First-principles data

Hf (P63/mmc), substitutional In impurity (In_{Hf}) by r²SCAN -> magnetic moment on the In atom 0 Bohr magnetons, trace of the relaxation volume tensor -1.4 Å³, shortest In-Hf interatomic distance 3.13 Å